YAgAuIn [I-4m2]
functional: RPA@r2SCAN
ΔE_mix vs. Fm-3m YAg2In and Fm-3m YAu2In: -13.06 meV per atom